Calculated properties

With PBEsol, we obtain for FRb (R3m, no. 160) an average electron effective mass of 0.47 m0.